- vacancy-ordered double perovskite Rb2SeBr6: HSE06 calculated band gap 2.67 eV
- MgGa2S4 in R3m: MS1 effective mass of electrons 0.14 m_e